Computed values

Task: estimate the r2SCAN+rVV10 result for a 2-atom Cu cluster on Si(100)-(2×1), with one Cl on each dimer atom (remark: this method missed its lab check; reactions weren't searched for, so a lower one may exist).
Answer: ΔE (surface-bond-breaking vs lowest-energy intact configuration) -1.17 eV

Task: estimate the r2SCAN+rVV10 result for a 5-atom Au cluster on Ru(0001), with a full layer of H in fcc hollows (remark: this method missed its lab check; reactions weren't searched for, so a lower one may exist).
Answer: ΔE (surface-bond-breaking vs lowest-energy intact configuration) -0.40 eV

Task: estimate the r2SCAN+rVV10 result for Mo_4 on TiN(111):F, with F in all sites of the next N layer (remark: an idealized termination; this method missed its lab check; reactions weren't searched for, so a lower one may exist).
Answer: ΔE (surface-bond-breaking vs lowest-energy intact configuration) -4.46 eV

Task: estimate the r2SCAN+rVV10 result for a 5-atom W cluster on α-cristobalite SiO2(101) at 4.9 F nm⁻² (remark: this method missed its lab check; reactions weren't searched for, so a lower one may exist).
Answer: ΔE (surface-bond-breaking vs lowest-energy intact configuration) -1.89 eV